initially bare CoSi2(111), ending in a Si-Co-Si trilayer, after adsorbing 0.9 H per nm², 1.10 nm² cell / r²SCAN+rVV10 (remark: from a provisional projection) / ⟨ICOHP⟩ of intact Co–Si back bonds, before modification, surface Co sites taking up 1 added H: -2.06 eV / mean ICOHP of the intact Co–Si back bonds after modification, for surface Co bonded to 1 added H: -1.85 eV
Si(110):H with one H on every top-layer Si atom, after uptake of 3.2 HF per nm², 1.25 nm² cell / r²SCAN+rVV10 (remark: a rebuilt layer, which a real surface needn't reach; from a provisional projection) / mean ICOHP of the intact Si–Si back bonds before modification, for surface Si bonded to 1 H of the added atoms: -5.54 eV / post-modification mean ICOHP of surviving Si-Si back bonds at surface Si bonded to 1 added H: -5.58 eV